{"formula": "α-cristobalite SiO2(101) with 4.9 single silanols per nm²", "case": "band of the O-H stretch of weakly hydrogen-bonded OH bonded to Si (the 3rd highest in wavenumber of 3 such; one mode per cell) at the reacting site after the step O-H* + HfCp2Cl2 → O-Hf(C5H5)2Cl* + HCl, 1.6 nm² cell", "xc": "rev-vdW-DF2", "remark": "not checked against measurements; the product may have lower forms", "out-of-plane IR intensity per cell [km/mol]": 98}
{"formula": "(2×1)-reconstructed Si(100) surface with each dimer atom capped by a single H", "case": "band of the rock of CH3 bonded to C (mixed with the motion of the slab's own bonds; skeletal bend at Mo bonded to three N and Si; the 5th highest in wavenumber of 5 such; one mode per cell) at the reacting site after the step Si-H* + Mo(NtBu)2(NMe2)2 → Si-Mo(NtBu)2(NMe2)* + HNMe2, cell area 1.2 nm²", "xc": "r2SCAN+rVV10", "remark": "not checked against measurements; the product may have lower forms; less sure, as it couples to atoms that were held", "out-of-plane IR intensity per cell [km/mol]": 0.3}